DFT results

Task: estimate the DFT-r2SCAN result for In$_{4}$Rh$_{4}$La$_{3}$ in #71.
Answer: mean net atomic charge of La from Bader analysis 1.45 e, mean net atomic charge of Rh from Bader analysis -1.23 e and mean net atomic charge of In from Bader analysis 0.14 e

Task: estimate the DFT-r2SCAN result for magnesium orthotellurate (Mg$_{3}$TeO$_{6}$) in #14.
Answer: mean net atomic charge of Mg from Bader analysis 1.77 e, mean net atomic charge of Te from Bader analysis 3.46 e and mean net atomic charge of O from Bader analysis -1.46 e

Q: What does r²SCAN+rVV10 give for CrNbSe4S in P21/m?
A: The mean net atomic charge of Cr from Bader analysis is 1.25 e, the mean net atomic charge of Nb from Bader analysis is 1.76 e, the mean net atomic charge of Se from Bader analysis is -0.51 e and the mean net atomic charge of S from Bader analysis is -0.96 e.

Q: What does DFT-r2SCAN give for PtIrZrMg in #119?
A: The mean net atomic charge of Mg from Bader analysis is 1.61 e, the mean net atomic charge of Zr from Bader analysis is 1.79 e, the mean net atomic charge of Ir from Bader analysis is -1.72 e and the mean net atomic charge of Pt from Bader analysis is -1.67 e.

Task: estimate the DFT-r2SCAN result for Ag$_{3}$Ca$_{3}$SiP$_{2}$ in #189.
Answer: mean net atomic charge of Ca from Bader analysis 1.40 e, mean net atomic charge of Ag from Bader analysis -0.24 e, mean net atomic charge of Si from Bader analysis -0.58 e and mean net atomic charge of P from Bader analysis -1.46 e

Task: estimate the r²SCAN+rVV10 result for AsTeSe3 in P21/m.
Answer: mean net atomic charge of As from Bader analysis 0.55 e, mean net atomic charge of Te from Bader analysis 0.64 e and mean net atomic charge of Se from Bader analysis -0.39 e

Task: estimate the DFT-r2SCAN result for Pd$_{15}$HfMg$_{4}$ in #123.
Answer: mean net atomic charge of Mg from Bader analysis 1.62 e, mean net atomic charge of Hf from Bader analysis 1.86 e and mean net atomic charge of Pd from Bader analysis -0.56 e

Task: estimate the DFT-r2SCAN result for Hf4CuSnC2 in P-6m2.
Answer: mean net atomic charge of Hf from Bader analysis 1.67 e, mean net atomic charge of Cu from Bader analysis -1.22 e, mean net atomic charge of Sn from Bader analysis -0.98 e and mean net atomic charge of C from Bader analysis -2.23 e

Task: estimate the DFT-r2SCAN result for Rh$_{2}$HfLa in #123.
Answer: mean net atomic charge of La from Bader analysis 1.20 e, mean net atomic charge of Hf from Bader analysis 1.67 e and mean net atomic charge of Rh from Bader analysis -1.43 e

Task: estimate the DFT-r2SCAN result for Ca2Ag2IrO6 in C2/m.
Answer: mean net atomic charge of Ag from Bader analysis 0.58 e, mean net atomic charge of Ca from Bader analysis 1.59 e, mean net atomic charge of Ir from Bader analysis 2.23 e and mean net atomic charge of O from Bader analysis -1.10 e

Q: What does DFT-r2SCAN give for ZnIr$_{2}$Y$_{4}$ in #166?
A: The mean net atomic charge of Y from Bader analysis is 1.55 e, the mean net atomic charge of Ir from Bader analysis is -2.69 e and the mean net atomic charge of Zn from Bader analysis is -0.83 e.

Q: What does DFT-r2SCAN give for Zr$_{13}$Hf$_{2}$ in #2?
A: The mean net atomic charge of Hf from Bader analysis is -1.00 e and the mean net atomic charge of Zr from Bader analysis is 0.15 e.

Task: estimate the DFT-r2SCAN result for IrScYO$_{6}$ in #163.
Answer: mean net atomic charge of Y from Bader analysis 2.33 e, mean net atomic charge of Sc from Bader analysis 2.11 e, mean net atomic charge of Ir from Bader analysis 2.30 e and mean net atomic charge of O from Bader analysis -1.12 e

Q: What does DFT-r2SCAN give for Sn$_{4}$Pd$_{15}$Ti in #123?
A: The mean net atomic charge of Ti from Bader analysis is 1.60 e, the mean net atomic charge of Pd from Bader analysis is -0.34 e and the mean net atomic charge of Sn from Bader analysis is 0.86 e.

Q: What does DFT-r2SCAN give for AuPt$_{4}$Nb$_{5}$ in #123?
A: The mean net atomic charge of Nb from Bader analysis is 1.10 e, the mean net atomic charge of Pt from Bader analysis is -1.13 e and the mean net atomic charge of Au from Bader analysis is -0.96 e.

Task: estimate the DFT-r2SCAN result for ZnLu$_{2}$S$_{4}$ in #62.
Answer: mean net atomic charge of Lu from Bader analysis 2.03 e, mean net atomic charge of Zn from Bader analysis 0.96 e and mean net atomic charge of S from Bader analysis -1.25 e

Q: What does DFT-r2SCAN give for Zn$_{4}$Pt$_{2}$Y in #136?
A: The mean net atomic charge of Y from Bader analysis is 1.85 e, the mean net atomic charge of Pt from Bader analysis is -1.48 e and the mean net atomic charge of Zn from Bader analysis is 0.28 e.

Task: estimate the r²SCAN+U result for InCeTl$_{2}$Cl$_{6}$ in #14.
Answer: mean net atomic charge of Tl from Bader analysis 0.77 e, mean net atomic charge of Ce from Bader analysis 2.09 e, mean net atomic charge of In from Bader analysis 0.82 e and mean net atomic charge of Cl from Bader analysis -0.74 e

Task: estimate the r²SCAN+rVV10 result for BaCaAg2Sb2 in P-3m1.
Answer: mean net atomic charge of Ba from Bader analysis 1.32 e, mean net atomic charge of Ca from Bader analysis 1.43 e, mean net atomic charge of Ag from Bader analysis -0.37 e and mean net atomic charge of Sb from Bader analysis -1.01 e

Q: What does DFT-r2SCAN give for Pd$_{2}$Ag$_{5}$F$_{12}$ in #2?
A: The mean net atomic charge of Ag from Bader analysis is 0.93 e, the mean net atomic charge of Pd from Bader analysis is 1.55 e and the mean net atomic charge of F from Bader analysis is -0.64 e.

Q: What does DFT-r2SCAN give for ZnAuZr$_{4}$C$_{2}$ in #187?
A: The mean net atomic charge of Zr from Bader analysis is 1.68 e, the mean net atomic charge of Au from Bader analysis is -1.30 e, the mean net atomic charge of Zn from Bader analysis is -1.05 e and the mean net atomic charge of C from Bader analysis is -2.17 e.

Q: What does DFT-r2SCAN give for HfCr$_{2}$Na$_{2}$S$_{6}$ in #12?
A: The mean net atomic charge of Na from Bader analysis is 0.87 e, the mean net atomic charge of Cr from Bader analysis is 1.42 e, the mean net atomic charge of Hf from Bader analysis is 2.27 e and the mean net atomic charge of S from Bader analysis is -1.14 e.

Task: estimate the DFT-r2SCAN result for Ni$_{5}$Ba$_{2}$Ge$_{3}$ in #72.
Answer: mean net atomic charge of Ba from Bader analysis 1.30 e, mean net atomic charge of Ni from Bader analysis -0.31 e and mean net atomic charge of Ge from Bader analysis -0.35 e

Task: estimate the DFT-r2SCAN result for FeNb$_{3}$Ta$_{4}$ in #123.
Answer: mean net atomic charge of Ta from Bader analysis 0.11 e, mean net atomic charge of Nb from Bader analysis 0.10 e and mean net atomic charge of Fe from Bader analysis -0.76 e